Calculated properties

Within r2SCAN+rVV10, a complex of one sulfur vacancy and 2 hydrogen atoms near the interface of amorphous HfO$_{2}$ on single-layer WS$_{2}$ (d = 1.5 Å from interface 1 into ML WS$_{2}$) (remark: one site in one model; shallow levels aren't counted; the passivant doesn't stay bonded at the defect; its depth differs with its charge) is found to have a stable defect charge at E$_{F}$ = E$_{V}$ of 1L-WS$_{2}$ of 2 e and a net charge of the most stable defect state when the Fermi level is aligned with the CBM of the WS$_{2}$ monolayer of -1 e.